compound	space group	method	remark	result
YBi₂InO₆	P2₁/c, No. 14	DFT-r2SCAN	-	volume 14.4 Å³/atom
BaAgAs	P6₃/mmc, No. 194	r2SCAN+rVV10	-	mean Bader basin volume (Ba) 26.8 Å³; mean Bader basin volume (Ag) 24.1 Å³; mean Bader basin volume (As) 31.1 Å³
MgZrPdAg	F4̄3m, No. 216	DFT-r2SCAN	-	interband ε2 (0.5 eV) 81; interband ε2 (0.75 eV) 34; interband ε2 (1 eV) 19; interband ε2 (1.25 eV) 14; interband ε2 (1.5 eV) 11; interband ε2 (2 eV) 12
Pb₂TcBr₈	C2/m, No. 12	r2SCAN+rVV10	-	electron mass (at 17° from [10−1]) 5.8 m_e; electron mass (along b) 16 m_e; electron mass (at 8° from [101]) 16 m_e
Zr7Pd3	P63mc	DFT-r2SCAN	-	field gradient Vzz (Pd) 16.6 ×10²¹ V/m²; field gradient's asymmetry (Pd) 0.30; quadrupole coupling size (Pd) 264 MHz; highest NQR line (Pd) 77.9 MHz
Ca₂Pd₆B	Fm3̄m, No. 225	DFT-r2SCAN	-	nearest neighbours (Pd–B) 2.12 Å; nearest neighbours (Ca–Pd) 2.94 Å
SmPd₃S₄	Pm3̄n, No. 223	DFT-r2SCAN	-	states at the Fermi level 0.43 per eV per atom
Rb₂Ca₂AsP	P4mm, No. 99	r2SCAN+rVV10	-	mean electron mass 0.29 m_e
K2PdBr5	I4mm	r2SCAN+rVV10 shifted to the HSE06 gap	-	refractive index at 589 nm (across c) 2.95; refractive index at 589 nm (along c) 2.39
C₂₁H₁₃BF₂N₂S	P1̄, No. 2	r2SCAN+rVV10 shifted to the HSE06 gap	-	onset of direct absorption at 10 per μm 2.07 eV; efficiency of an ideal solar cell 0.5 μm thick by direct absorption 20.4 %
Zr3MnRh2	P4/mmm	DFT-r2SCAN	metallic, and in good metals electrons carry most of the heat	bulk over shear modulus 3.16; longitudinal sound speed 4.77 km/s; transverse sound speed 2.25 km/s; mean sound speed 2.53 km/s; Debye temperature 288 K; minimum lattice thermal conductivity 0.75 W/(m K)
RbIrO3	Cmcm	DFT-r2SCAN	-	states at Fermi level with spin-orbit coupling 0.38 per eV per atom; cohesive energy with spin-orbit coupling 4.32 eV/atom